| Formula | Space group | System | Method | Remark | Result |
|---|---|---|---|---|---|
| Pb2O3(0 0 1) surface | Pnma | 8.8 Å thick | HSE | - | computed electronic band gap 1.85 eV |
| Ni2PtMnN | P4/mmm | substitutional vanadium on the manganese site, substitution level 1/8 | GGA-PBEsol | doubtful: it relaxed to a cell whose proportions differ from the given one's by over 8% | energy of substitution -1.16 eV |
| 2H-NiAgO2 | P63/mmc | neutral oxygen vacancy (VO), periodic cell with 32 atoms | r²SCAN | doubtful: the cells may differ in a second way, such as a distortion that only some of them made, so their differences needn't come from the stated change | density of states N(E) averaged over approximately E_F ± 0.4 eV 0.263 states/eV per atom; spin polarization P close to the Fermi level 80.33 %; maximum atom-resolved spin moment 1.525 μB |
| TiNd2MgO6(0 1 0) surface | P21/c | 5.6 Å thick | GGA-PBEsol | - | electron affinity (EA) 3.46 eV |
| LiZnCl3 | - | sheet | HISS | - | electron affinity (EA) 2.40 eV |
| Nb4B2SnGe(11-20) surface | P-6m2 | 8.2 Å thick | r2SCAN+SOC | doubtful: it includes the strain energy of another functional's geometry | γ_surf 2.45 J/m² |
| ZrPtSi | P63mc | neutral Si vacancy, 36-atom cell, from the pure elements | r2SCAN+SOC | doubtful: it includes the strain energy of another functional's geometry | ΔE_f 2.79 eV |
| Rh2Sb | Pnma | (100) surface, 5.7 Å film | rev-vdW-DF2 | - | density of states N(E) averaged over approximately E_F ± 0.4 eV 1.010 states/eV per atom |
| PtSrTeO6 | P312 | - | HSE | - | a 5.210 Å; unit cell dimension c 5.414 Å |
| RuAl6Si2 | P-62m | (10-10) surface, 11.7 Å film | PET-OMAD-S (machine-learned potential) | - | γ_surf 0.99 J/m² |
| Ga6InP3As4 | R3m | substitutional germanium on the gallium site (GeGa) (site 1 of 6), substitution level 1/18 | BEEF-vdW | doubtful | total magnetization of the cell 0.375 μB; maximum atom-resolved spin moment 0.056 μB |
| In2TeS | R3m | isolated sheet, 2-layer-thick film | r2SCAN+D3(BJ) | - | cleaving energy 0.28 J/m² |
| Ga2Sc5Te | Fmmm | neutral gallium vacancy (VGa), periodic cell with 32 atoms | r²SCAN | - | density of states N(E) averaged over approximately E_F ± 0.4 eV 1.074 states/eV per atom |
| stannite Cu2ZnGeSe4 | I-42m | - | HSEsol | - | computed energy separation between the highest filled and lowest empty states 0.750 eV |
| Ga4AuPt3Ba2 | P-4m2 | substitutional palladium on the platinum site (PdPt) (4-fold site), substitution level 1/12 | PET-OMat-S (machine-learned potential) | - | energy of substitution 0.12 eV |
| spinel VMg2O4 | - | - | r²SCAN | - | density of states N(E) averaged over approximately E_F ± 0.4 eV 0.365 states/eV per atom; spin polarization P close to the Fermi level 100 %; maximum atom-resolved spin moment 1.023 μB |